Computed values

## amorphous SiO2 with 4.1 OH per nm², band of the bend of OH bonded to Si (mixed with the Si-O stretch of OH bonded to Si; motion of the slab's own bonds; the higher in wavenumber of 2 such; one mode per cell) at the reacting site before the step O-H* + Si(nPr)Cl3 → O-Si(nPr)Cl2* + HCl, 1.5 nm² cell
rev-vdW-DF2 results
remark: not checked against measurements; one small patch, and a learned potential made the glass; less sure, as it couples to atoms that were held
infrared intensity (per cell, field normal to the surface): 87 km/mol

## pristine Si(001)(2×1), band of the scissor of SiH2 bonded to C and Si (mixed with the antisymmetric deformation of SiH3 bonded to Si; one mode per cell) at the reacting site after the step Si2H6(g) → Si2H5* + H* (at the two atoms of one dimer (bare Si and bare C)), 2.4 nm² per periodic cell
GGA-PBEsol results
remark: not checked against measurements; the product may have lower forms; rough, from few k-points
infrared intensity (per cell, summed over both in-plane directions): 0.5 km/mol